{"formula": "otherwise clean Si(001)-2×1", "case": "reaction SiHCl* → SiH* + Cl* (decomposition of an adsorbed fragment; the group's Cl moves to a surface Si atom that is two bonds from its site) bridging the two atoms of one dimer (Si and Si), 2.36 nm² cell", "xc": "transition-state theory on HSE06-D3(BJ)//r²SCAN+rVV10", "remark": "r2SCAN+rVV10 missed its lab check on barriers", "log10 of the rate constant of crossing the barrier in s⁻¹ (400 °C)": 6.3, "log10 of the rate constant of crossing the barrier in s⁻¹ (600 °C)": 7.7, "log10 of the rate constant of crossing the barrier in s⁻¹ (800 °C)": 8.6, "log10 of the rate constant of crossing the barrier in s⁻¹ (1000 °C)": 9.2}